DFT results

DFT-PBEsol run on Pt3PdSi4 (platinum palladium silicide) [#6] finished: shortest distance from Si to its first shell of neighbours = 2.415 Å, longest distance from Si to its first shell of neighbours = 2.846 Å
DFT-PBE run on ordered Si0.25Ge0.75O2 [#5] finished: shortest distance from Si to its first shell of neighbours = 1.633 Å, longest distance from Si to its first shell of neighbours = 1.635 Å
DFT-PBE run on ordered Sn0.125Si0.875C [#8] finished: shortest distance from Si to its first shell of neighbours = 1.827 Å, longest distance from Si to its first shell of neighbours = 1.972 Å
DFT-PBEsol run on In2GeSiO7 [Cm] finished: shortest distance from Si to its first shell of neighbours = 1.611 Å, longest distance from Si to its first shell of neighbours = 1.655 Å
DFT-PBE run on Co4HfZrSi4 (cobalt hafnium zirconium silicide) [#12] finished: shortest distance from Si to its first shell of neighbours = 2.235 Å, longest distance from Si to its first shell of neighbours = 2.341 Å
DFT-PBE run on HfSi2N4 [#9] finished: shortest distance from Si to its first shell of neighbours = 1.676 Å, longest distance from Si to its first shell of neighbours = 1.921 Å
DFT-PBEsol run on SnHfSiO6 [P2] finished: shortest distance from Si to its first shell of neighbours = 1.626 Å, longest distance from Si to its first shell of neighbours = 1.626 Å
DFT (LDA) run on RuNiSi2 (ruthenium nickel silicide) [#4] finished: shortest distance from Si to its first shell of neighbours = 2.339 Å, longest distance from Si to its first shell of neighbours = 2.903 Å